Computed values

## non-crystalline InGaZnO4 formed by cooling at 3 kelvin per picosecond, Ga atom (bonded to 4 O at 1.84 to 1.87 Å), quenched structure 4, no defects
HSE06 on r2SCAN geometries results
remark: such values missed their lab check; a learned potential made the glass
quadrupole interaction constant C_Q of the ⁷¹Ga nucleus: 17.2 MHz

## methyl-functionalized amorphous SiO2 (model of SiOCH) with 2.8 Si-CH3/nm² and 1.4 OH/nm², reaction OH* + nPrCOOH → C4H7O2* + H2O (nPrCOOH = butanoic acid), 1.45 nm² supercell, gas pressure 10 Pa
transition-state theory on optB88-vdW//r2SCAN+rVV10 results
remark: r2SCAN+rVV10 missed its lab check on sticking probabilities; one patch of a glass that a learned potential made; the slab may have a lower form
E_a(from adsorbed state, 250 °C) in the Arrhenius rate law: 0.79 eV
lg(k/s⁻¹) for the reaction starting from the adsorbed state, 250 °C: 4.5
log10 k_r (reverse reaction, k_r in s⁻¹) at 250 °C: 8.1
log10 of the reactive sticking coefficient at 250 °C: -3.6

## p(2×2)-O/Ir(111) (0.25 ML, fcc hollow), surface Ir atom (bonded to 9 Ir, and to P of the adsorbate; 1.2 Å below the adsorbate-free surface's top heavy atom) beside reacted PH3 (split into HP (on Ir and O), OH (with O from the slab, with no bond to the surface) and H (on Ir)), surface coverage 0.98 nm⁻²
PBEsol ΔSCF on r2SCAN+rVV10 geometries results
remark: its lab check passed, but had no case like this; other products may be lower
iridium 4f7/2 electron binding energy below the Fermi level after calibration against a single experimental peak: 60.52 eV
XPS chemical shift of Ir 4f7/2 from the substrate component: -0.29 eV

## CH3Cl(ads) → CH3(ads) + Cl(ads) on Si-terminated RhSi(011) (MnP type, axes b < a < c)
RPBE//rev-vdW-DF2 results
remark: not checked against measurements
ΔE_rxn (species adsorbed separately): -1.98 eV